formula  space group  case  method  result
NiSiV  F-43m, No. 216  under biaxial strain of +3% in the (111) plane  PBE  DOS within ~0.2 eV of EF 1.310 states/eV per atom; mean Fermi velocity ⟨vF⟩ 1.359 10⁵ m/s; spin polarization near the Fermi level 83.42 %; highest spin magnetic moment among all atomic sites 0.817 Bohr magnetons
Hf2MoN4Zr  P4mm, No. 99  at 6 gigapascals  r²SCAN  DOS within ~0.2 eV of EF 0.414 states/eV per atom